Within HSE06 on r2SCAN geometries, Ga substituting for Si at the Lomer dislocation in Si (space group Fd-3m, no. 227) (Burgers vector 1/2⟨110⟩, line along ⟨110⟩, glide plane (001), core structure: 5/7 ring, one defect per 15.4 Å of line) (remark: the same calculation in r2SCAN missed its lab check; the crystal between the cell's cores is strongly sheared) is found to have a defect–dislocation binding energy for q = -1, positive for attraction of 0.84 eV.